First-principles data

| Formula | Space group | Method | Result |
|---|---|---|---|
| PSeS₃ | P2₁/c | r2SCAN+rVV10 | compression modulus 14 GPa |
| MnScWO6 | P42nm | r2SCAN+U | manganese 3d occupation number per atom 4.9; VBM-referenced center of mass of the occupied Mn 3d partial DOS -3.78 eV; scandium 3d occupation number per atom 1.1; VBM-referenced center of mass of the occupied Sc 3d partial DOS -3.89 eV; tungsten 5d occupation number per atom 2.9; VBM-referenced center of mass of the occupied W 5d partial DOS -5.30 eV |
| ScNaRb₂Cl₆ | Fm3̄m | r2SCAN+rVV10 | energy above the ground-state hull 0.0 meV per atom; cohesive energy Ec 3.91 eV per atom; D_calc 2.77 g/cc |
| Sm2Cu2In | P4/mbm | r2SCAN meta-GGA | volume 22.0 Å³ per atom |
| AlCu₂Se₂S | Cc | r2SCAN meta-GGA | D(EF) 0.55 per eV per atom |
| gamma-CaCl₂·4H₂O | - | HSE06 hybrid DFT | calculated VBM–CBM gap 6.94 eV |
| MgZnS2 | Pna21 | r2SCAN meta-GGA | average QTAIM atomic volume of Mg 6.3 Å^3; average QTAIM atomic volume of Zn 13.3 Å^3; average QTAIM atomic volume of S 32.4 Å^3 |
| SnHf₄C₂Te | P6̄m2 | r2SCAN meta-GGA | volume 17.5 Å³ per atom |